r²SCAN gives Cs2KZrOH5 in #107 (+1% uniaxial strain along [100]) a static dielectric constant of 10.
PBEsol predicts that CsLiCdTe2 in #119 has a static dielectric constant of 11.
PBEsol predicts that Li4CuNI2 in #71 (remark: doubtful) has a static dielectric constant of 9.
r²SCAN predicts that YHSSe in #11 has a static dielectric constant of 11.
PBEsol gives Cd3Zn2S3Se2 in #160 (remark: doubtful) a static dielectric constant of 10.
r²SCAN predicts that NaLi2WO3F3 in R3 has a static dielectric constant of 8.
PBEsol gives RbScO2 in I-42d a static dielectric constant of 9.
LDA predicts that SnHfO3 in R3m (-4.5% biaxial strain in the (0001) plane) has a static dielectric constant of 28.
r²SCAN gives CsKGeCl6 in F-43m a static dielectric constant of 8.
r²SCAN predicts that MgCdSi2As4 in #82 (+1.2% uniaxial strain along [110]) has a static dielectric constant of 12.
In the lab, unstrained GeO2 (phase not stated) shows a static permittivity of 7.44 (in the basal plane, 298 K, infrared). r²SCAN gives GeO2 in #33 (-1% uniaxial strain along [100]) a static dielectric constant of 5.
PBEsol gives CaAg2SiS4 in #121 a static dielectric constant of 10.